Formula; Space group; System; Method; Remark; Result
theta-aluminum(III) oxide; -; Pt at an interstitial site, at the energy minimum of the migration path; DFT (PBEsol); not checked against measurements; relaxation volume in charge state 0 19.4 Å3
rutile GeO2; P42/mnm; Rh on Ge's site, in its lowest form at each charge; DD-r2SCAN; not checked against measurements; relaxation volume in charge state 0 3.4 Å3
4H-carborundum; -; complex formed by N at an interstitial site and antisite Si on the C sublattice, most stable configuration of each charge state; r2SCAN meta-GGA; not checked against measurements; "V_rel (q = +1, EF = VBM) 18.6 Å3; charge-state +1 relaxation volume, Fermi level pinned to the conduction band edge 19.0 Å3; linear strain dependence of the formation energy under in-plane biaxial tension on (001), defect charge +1, Fermi level pinned at the valence band edge -438 meV/%; strain derivative of the defect formation energy for uniaxial stress along [100] (tensile strain positive), charge state +1, EF at the VBM, minimum over defect orientations -284 meV/%; formation energy change per unit tensile strain under [100] uniaxial stress, highest value over orientations, q = +1, EF at the valence band maximum 36 meV/%"
cubic boron monoarsenide; -; complex formed by antisite As on the B sublattice and antisite As on the B sublattice, most stable configuration of each charge state; HSE06 hybrid DFT; "the spin is unsure; the pair may not be bound; not checked against measurements"; "V_rel (q = +2, EF = VBM) 34.8 Å3; charge-state +2 relaxation volume, Fermi level pinned to the conduction band edge 32.7 Å3; lowest (most negative or least positive) strain derivative of the formation energy among defect orientations, (001) biaxial tension, charge state +2, Fermi level at the valence band maximum -515 meV/%; biaxial strain coefficient of the defect formation energy ((001) plane, tensile positive), highest value over all orientations, charge state +2, Fermi energy at the valence-band edge -417 meV/%; strain derivative of the defect formation energy for uniaxial stress along [110] (tensile strain positive), charge state +2, EF at the VBM, minimum over defect orientations -273 meV/%; formation energy change per unit tensile strain under [110] uniaxial stress, highest value over orientations, q = +2, EF at the valence band maximum -195 meV/%"